DFT results

CH4 adsorbed on Mo(110) precovered with 5.3 CH3 per nm², 1.12 nm² cell; RPBE//rev-vdW-DF2 (remark: the same calculation in rev-vdW-DF2 missed its lab check on clean surfaces); adsorption energy (negative values indicate binding) 0.07 eV; shift in adsorption energy vs. the clean surface (positive if weaker) -0.01 eV
amorphous oxide with a metal composition of In:Ga:Zn = 2:1:2, Zn atom (with a share of the trapped electrons; neighbours O at 2.02, 2.07 and 2.08 Å; nearest metal Zn at 2.51 Å; 1.6 Å from the defect) at an O vacancy (charge 0; the missing O was bonded to 2 In and 2 Zn; nearest metals Zn at 1.6 Å, Zn at 1.7 Å, In at 1.9 Å, In at 2.6 Å and Ga at 3.4 Å); HSE06 ΔSCF on r2SCAN geometries (remark: not checked against measurements; a learned potential made the glass); E_B(Zn 2p) − ⟨E_B(Zn 2p, defect-free film)⟩ 0.21 eV
H-precovered 4H-SiC(000-1) surface with bilayer steps, bare only where the reaction needs open sites, reaction SiH4(g) → SiH3* + H* (dissociative adsorption) at two neighbouring atoms of a step's edge (bare Si and bare Si), 2.62 nm² cell; rev-vdW-DF2//r2SCAN+rVV10 (remark: r2SCAN+rVV10 missed its lab check on barriers; a barrierless path may exist; a spin crossing wasn't calculated; a structure isn't fully relaxed; its electronic state is in doubt); transition-state energy relative to the adsorbed state -0.07 eV; E_TS relative to separated reactants -0.34 eV; ΔE‡_overall, largest rise from any state to a subsequent one 0.00 eV
bare α-Al2O3(0001), surface Al atom (bonded to 5 O; 1.6 Å below the adsorbate-free surface's top heavy atom; one of 2 alike) beside intact adsorbed MoOCl4, coverage 0.73 per nm²; r2SCAN ΔSCF on r2SCAN+rVV10 geometries (remark: its lab check passed, but had no case like this; partly dissociated, with a bond stretched by over 18%; its calibration, in a metal, may not carry over; a bond of the surface opens); binding energy E_b of the aluminum 2p3/2 level with respect to the vacuum level of the surface without adsorbates (calibrated to one measured line) 78.67 eV
non-crystalline Ga₂O₃, O atom (of a hydroxyl; neighbours Ga at 1.88 Å (which has 5 O), Ga at 1.92 Å (5 O); H at 1.012 Å; 1.01 Å from the defect) at interstitial H (charge -1; as a hydroxyl; nearest metals Ga at 2.0 Å, Ga at 2.5 Å, Ga at 2.5 Å, Ga at 3.1 Å and Ga at 3.7 Å); LAK on r2SCAN geometries (remark: such values missed their lab check; a learned potential made the glass; metals trap two of the electrons, and in HSE06 such forms are almost never as stable as charge +1); ¹⁷O quadrupole coupling C_Q (eQV_zz/h) 5.72 MHz; electric field gradient asymmetry parameter 0.83
F-for-O substitution in the amorphous HfO₂ layer of an Pt(111)-electrode stack, 9.0 Å from the electrode's outer plane at interface 1, in the amorphous HfO2, at a site bonded to 4 Hf, 9.9×10¹³ per cm²; r2SCAN (remark: one site in one model; includes a wider rearrangement of the stack; not checked against measurements); ΔE_f at the gate-electrode Fermi level, F₂ and O₂ molecules as references -0.99 eV
amorphous Ga-Zn oxide (Ga:Zn = 5:1), Ga atom (bonded to 4 O; 3.71 Å from the defect) at an O vacancy holding one H (charge -1; as H on metal; the missing O was bonded to 3 Ga; nearest metals Ga at 1.3 Å, Ga at 2.0 Å, Ga at 2.4 Å, Ga at 3.0 Å and Ga at 3.5 Å); r2SCAN (remark: not checked against measurements; a learned potential made the glass; metals trap two of the electrons, and in HSE06 such forms are almost never as stable as charge +1; without the cell's charged background, about 0.2 eV higher per unit of positive charge; with the core hole its sign may differ); initial-state gallium 1s core-electron binding energy minus its mean value in the film without defects -0.02 eV; initial-state Ga 1s core-level binding energy shift relative to the same atom in the defect-free structure 0.03 eV
Ti(CH3C(CH3)O) adsorbed on Al-terminated γ-TiAl(110); r2SCAN+rVV10//rev-vdW-DF2 (remark: the same calculation in rev-vdW-DF2 missed its lab check; the energy of spin polarization is rev-vdW-DF2's; the slab's lower magnetic state isn't used); reaction energy to form it from solid titanium and gaseous CH₄, H₂O and H₂ 1.30 eV
amorphous SiO2 with 4.1 Si-CH3 per nm², reaction aniline → NHPh* + H* (by N-H scission, opening one of the surface's Si-O bonds), 1.45 nm² cell; r2SCAN+rVV10 (remark: may include the release of crowding strain; one patch of a glass that a learned potential made; the slab may have a lower form); length of the H-O bond created by the reaction, measured in the product 0.97 Å; length of the N-Si bond created by the reaction, measured in the product 1.70 Å
CF₃C(O)₂CHCO* on Cu(111); rev-vdW-DF2; nearest surface Cu distance from adsorbate O 1.99 Å; longest O-C bond length in the adsorbate 1.40 Å; longest carbon-carbon bond length in the adsorbate 1.56 Å; longest C-F bond length in the adsorbate 1.36 Å
reaction Co(EtCp)2(g) + Si2H6(g) → CoSi2(s) + 2 cyclo[C(CHCH3)CHCHCHCH](g) + 4 H2(g); r2SCAN+rVV10//rev-vdW-DF2 (remark: this method missed its lab check, putting depositions too far uphill); reaction energy (electronic) 0.63 eV; Gibbs reaction energy at 200 °C, all gases at 1 bar each -2.11 eV; Gibbs reaction energy at 300 °C, all gases at 1 bar each -2.60 eV; Gibbs reaction energy at 400 °C, all gases at 1 bar each -3.09 eV
(001)-oriented monoclinic HfO₂ after surface hydroxylation (7.6 × 10¹⁴ OH/cm² in bridging sites), surface Hf atom (bonded to 6 O, and to N of the adsorbate; 1.0 Å below the adsorbate-free surface's top heavy atom) beside the adsorbed product of the step O-H* + Sn(NMe2)4 → O-Sn(NMe2)3* + HNMe2, coverage 0.95 per nm²; HSE06 ΔSCF on r2SCAN+rVV10 geometries (remark: its lab check passed, but had no case like this; the product may have lower forms; less sure for a transition metal in a compound); XPS chemical shift of Hf 4f7/2 from the substrate component -0.04 eV
decomposition step of surface-bound cyclic CH₂CH₂CH₂CH₂CH₂ to cyclic CH₂CH₂CH₂CH₂CH plus adsorbed H on Rh(211); RPBE//rev-vdW-DF2 (remark: not checked against measurements); Δ_rE for separately adsorbed species -0.09 eV
Al(CH₃)₃I adspecies on the Al termination of Al₃Ta(110); rev-vdW-DF2; nearest surface Al distance from adsorbate I 2.74 Å; longest Al-C bond length in the adsorbate 2.03 Å; intra-adsorbate Al–I bond length 2.87 Å
single gas-phase pair of neutral Li and Ta atoms, lowest electronic state found, head-on collision, by centre-of-mass energy; scalar-relativistic PBE0 (remark: not checked against measurements; lacks spin-orbit coupling, which matters here); r_min(E = 1 eV) 1.810 Å; r_min(E = 3 eV) 1.595 Å; r_min(E = 10 eV) 1.248 Å; r_min(E = 30 eV) 0.999 Å; r_min(E = 100 eV) 0.741 Å
silicon monovacancy on the mixed silicon–titanium termination of FeB-type TiSi(010), ideal cut; RPBE + transition-state theory with r2SCAN vibrations (remark: the same calculation in r2SCAN missed its lab check on pure metals' adatoms; uses lower magnetic states in which it wasn't relaxed; this ideal face wouldn't be stable in equilibrium); base-10 logarithm of the defect diffusion coefficient (cm²/s) parallel to [001] at 300 °C -20.1; log10 of the mass-transfer surface diffusivity δ_s·D_s in cm^3/s along [001] at 100 °C, stoichiometric composition -55.6; log10 of the mass-transfer surface diffusivity δ_s·D_s in cm^3/s along [001] at 300 °C, stoichiometric composition -39.2; log10 of the mass-transfer surface diffusivity δ_s·D_s in cm^3/s along [001] at 400 °C, stoichiometric composition -34.6